BaZn2Sb2 (1 0 0) surface in No. 129, slab thickness = 7.6 Å; r2SCAN+SOC; mean density of states in a window of roughly ±0.2 eV centred on E_F 0.452 states/eV per atom
MnFe3 (1 1 0) surface in No. 123, slab thickness = 5.9 Å; DFT (r2SCAN); mean density of states in a window of roughly ±0.2 eV centred on E_F 0.906 states/eV per atom; spin polarization around the Fermi energy -53.94 %; largest atomic spin magnetic moment 3.336 μB
YNi4As2 (0 0 1) surface in No. 136, slab thickness = 9.3 Å; DFT (LDA); mean density of states in a window of roughly ±0.2 eV centred on E_F 0.860 states/eV per atom
Nb2Ni3Si (10-10) surface in No. 194, slab thickness = 12.5 Å; DFT (PBEsol); mean density of states in a window of roughly ±0.2 eV centred on E_F 1.381 states/eV per atom
MnS2 in No. 166, nanosheet, 4-layer; DFT (LDA); mean density of states in a window of roughly ±0.2 eV centred on E_F 0.537 states/eV per atom; spin polarization around the Fermi energy -18.91 %; largest atomic spin magnetic moment 2.333 μB; magnetocrystalline anisotropy energy (positive for an easy axis) -0.071 meV/atom; magnetocrystalline anisotropy energy per unit film area (positive for an easy axis) -1.605 mJ/m²; m_L (most magnetic element) 0.001 μB
Hf3NbCN2 (0 1 0) surface in No. 44, slab thickness = 4.5 Å; DFT (PBEsol); mean density of states in a window of roughly ±0.2 eV centred on E_F 0.438 states/eV per atom
LaCuGa3 in No. 107; DFT (PBEsol); mean density of states in a window of roughly ±0.2 eV centred on E_F 0.302 states/eV per atom
WP2 (1 0 0) surface in No. 36, slab thickness = 6.3 Å; DFT (PBEsol); mean density of states in a window of roughly ±0.2 eV centred on E_F 0.654 states/eV per atom